At the r²SCAN level, an O atom (bonded to 3 In; to 4 In without the defect; 2.00 Å from the defect) at an O vacancy (charge 0; the missing O was bonded to 3 In; nearest metals In at 2.3 Å, In at 2.3 Å, In at 2.4 Å, In at 2.8 Å and In at 3.2 Å) in amorphous InZnO_x (In/Zn = 5/1) (remark: not checked against measurements; a learned potential made the glass; with the core hole its sign may differ) shows an initial-state oxygen 1s core-electron binding energy minus its mean value in the film without defects of -0.03 eV and an initial-state contribution to the O 1s binding energy shift, referenced to the same atom with no defect present of -0.14 eV. According to r²SCAN, an O atom (bonded to 2 In and 2 Zn; 2.88 Å from the defect) at an O vacancy (charge +2; the missing O was bonded to 2 In and 2 Zn; nearest metals In at 2.2 Å, Zn at 2.3 Å, Zn at 2.5 Å, In at 2.7 Å and Zn at 2.9 Å) in amorphous InZnO_x (In/Zn = 1/1) (remark: not checked against measurements; a learned potential made the glass; includes a lasting rearrangement of the glass; without the cell's charged background, about 0.2 eV higher per unit of positive charge; with the core hole its sign may differ) has an initial-state oxygen 1s core-electron binding energy minus its mean value in the film without defects of 0.20 eV and an initial-state contribution to the O 1s binding energy shift, referenced to the same atom with no defect present of 0.08 eV.